DFT results

1. titanium nitride (space group #225), under equibiaxial tensile strain in the (110) plane, relaxed along the normal: r2SCAN (remark: run without spin, though a magnetic state lies lower at the highest stress; past the first instability in r2SCAN) εzz at εxx = εyy = 8% -3.8 %